Simulation summary

## H penetration into RuAl(110) (Al/Ru termination), adsorbed hydrogen at 10.5 atoms per nm² (8 per cell), only the most loosely bound atom leaving the adlayer, from its most favorable surface site to its most favorable site at most 2.15 Å below the surface
rev-vdW-DF2 results
remark: not checked against measurements
overall classical barrier height (ZPE excluded): 1.00 eV
zero-point energy correction to the barrier: -0.02 eV
pre-exponential factor at 300 °C: 9.3e+12 s⁻¹

## gaseous C15H30N3O6Sb (SMILES CCN(CC)C(=O)[O][Sb]([O]C(=O)N(CC)CC)[O]C(=O)N(CC)CC), derived from the crystal (space group R-3, 2 formula units per primitive cell)
rev-vdW-DF2 results
lowest harmonic vibrational frequency: 13 cm^-1

## Y- and P-codoped o-HfO2 (Pca2₁), Y at 3.12% and P at 3.12% of the cation sublattice, zero external stress, random alloy modelled by one Hf30YPO64 SQS
DFT-r2SCAN results
remark: not checked against measurements
Hill-averaged bulk modulus: 201 GPa
Hill-averaged shear modulus: 103 GPa

## Mn_5 on Ru(0001) with every fcc hollow filled by H, lowest-energy flat-lying configuration
r2SCAN+rVV10 results
minimum Mn-Mn interatomic distance in the cluster: 2.61 angstrom
minimum distance to surface H atoms: 1.95 angstrom
net atomic charge summed over the cluster, Bader method: 2.64 e
net spin magnetisation of the cluster by Hirshfeld partitioning: 4.0 μ_B
metal–support adhesion energy of the whole cluster, with the free cluster held in its adsorbed shape (positive if bound): 10.37 eV

## loss of one I atom from adsorbed Hf(NH3)I to the Hf/N-terminated HfN(100) surface, leaving Hf(NH3)* and I*
RPBE//rev-vdW-DF2 results
remark: the top lies below the separated reactants or products
intrinsic activation energy of the surface step, from the adsorbed reactant: 0.35 eV

## clean TiN(100), N atom (in C4H10N; bonded to 2 C, and to Ti of the surface) of the adsorbed product of the step Ta(NtBu)(NEt2)3 → Ta(NtBu)(NEt2)2* + NEt2*, θ = 0.86 nm⁻²
r2SCAN ΔSCF on r2SCAN+rVV10 geometries results
remark: its lab check passed, but had no case like this; the product may have lower forms
initial-state N 1s chemical shift referenced to the substrate signal: -0.31 eV

## AlN(10-10), with one NH2 on each top Al and one H on each top N, reaction N-H* + N-Ta(NH2)4* → (N)2Ta(NH2)3* + NH3 (condensation; following N-H* + TaCl5 → N-TaCl4* + HCl and then N-TaCl4* + NH3 → N-TaCl3(NH2)* + HCl and then N-TaCl3(NH2)* + NH3 → N-TaCl2(NH2)2* + HCl and then N-TaCl2(NH2)2* + NH3 → N-TaCl(NH2)3* + HCl and then N-TaCl(NH2)3* + NH3 → N-Ta(NH2)4* + HCl; the grafted Ta is bonded to one N of the surface), 0.93 nm² cell
rev-vdW-DF2//r2SCAN+rVV10 results
remark: not checked against measurements; a surface group had already gained or lost an atom, unlike in the equation; the starting fragment isn't quite the equation's
ΔE‡ (from an intermediate): 0.52 eV
Ea,rev (from an intermediate): 0.48 eV

## amorphous InGaZnO4, In atom (bonded to 5 O; 2.64 Å from the defect) at an O vacancy holding two H (charge 0; as one H on metal and a hydroxyl; the missing O was bonded to 3 In; nearest metals In at 2.0 Å, In at 2.2 Å, In at 2.3 Å, Zn at 3.0 Å and In at 3.2 Å)
LAK on r2SCAN geometries results
remark: such values missed their lab check, which had only other elements; a learned potential made the glass; includes a lasting rearrangement of the glass
C_Q (e²qQ/h) of ¹¹⁵In: -204 MHz

## (2×1) Ge(100) with one iodine atom chemisorbed on each atom of the surface dimers, etch step (*Ge)2(*GeI)GeI + HCl(g) → (*Ge)2GeICl + *GeHI (HCl breaking the Ge-Ge dimer bond), 1.28 nm² surface cell
r2SCAN+rVV10 results
remark: this method missed its lab check on barriers
activation energy from the adsorbed state: 2.23 eV
E(TS) − E(separated reactants): 2.03 eV
reverse activation barrier: 0.99 eV

## an extra Mo atom in amorphous As2Se3, charge +1, mean over cells
DFT-r2SCAN results
remark: a learned potential made the glass; the guest binds to a flaw of the glass in some cells
Bader charge on the molybdenum (Mo) atom before migration: 1.11 e
M_tot (initial state of migration): 1 μ_B
d_min(Mo–X), X = any atom, migration initial state: 2.34 angstrom
lattice strain energy of the amorphous network before the migration jump: 3.03 eV

## In-Ga-Zn oxide (amorphous, 2:3:1 metal atomic ratio), O atom (bonded to 2 In and 1 Ga; 2.74 Å from the defect) at interstitial H (charge +1; as a hydroxyl; nearest metals Ga at 2.5 Å, In at 2.7 Å, In at 2.9 Å, Zn at 3.1 Å and Ga at 3.1 Å)
HSE06 on r2SCAN geometries results
remark: such values missed their lab check; a learned potential made the glass
¹⁷O C_Q: -3.66 MHz

## cubic ordered Mg0.75Cd0.25Te in #215, Sb_Te defect, ordered alloy
DFT-HSE06 results
remark: spin-orbit coupling matters here, and is left out; the host's gap may be too narrow; not checked against measurements
(+/0) CTL above the VBM: 0.56 eV
(+/0) CTL below the CBM: 2.19 eV
(0/−) CTL above the VBM: 0.92 eV
(0/−) CTL below the CBM: 1.83 eV